Computed values

Calculations on the AlGa₂In₂N₅ (100) surface (space group C2) (11.1-Å-thick slab) with hybrid DFT (HSE06) yield a computed bandgap energy of 1.37 eV. With r2SCAN+D3(BJ), we obtain for TiZrS₂Se₂ (space group C2/m) a computed bandgap energy of 0.00 eV. Calculations on YNi3Al2 (space group Cmmm) with hybrid DFT (HSE06) yield a computed bandgap energy of 0.00 eV. With HISS, we obtain for the nickel selenite (100) surface (space group Pnma) (11.7-Å-thick slab) (remark: not the ground state) a computed bandgap energy of 4.47 eV. Calculations on AgScTe₂ (space group P3̄m1) with hybrid DFT (HSE06) yield a computed bandgap energy of 0.91 eV. With hybrid DFT (HSE06), we obtain for the (110) surface of CaYAuGe (space group F-43m) (5.0 Å film) a computed bandgap energy of 0.68 eV. With hybrid DFT (HSE06), we obtain for CuY₂S (space group P2₁/m) a computed bandgap energy of 0.00 eV. With DFT (LDA), we obtain for the (100) surface of Ba2Sr6Ca (space group C2/m) (12.5 Å film) a computed bandgap energy of 0.00 eV.